We ran PBE0-D3(BJ) on the gas-phase reaction SbCl2I → SbCl2 + I and found that its R(Sb-I_LG) in the reactant, LG = leaving group is 2.706 Å, its total WMBO to the leaving ligand is 0.98, its inverse compliance constant of the breaking bond is 149 N/m, its q<sub>Bader</sub>(leaving ligand) in the reactant is -0.33 e and its bond snapping energy (electronic, unrelaxed fragments) is 245 kJ mol⁻¹.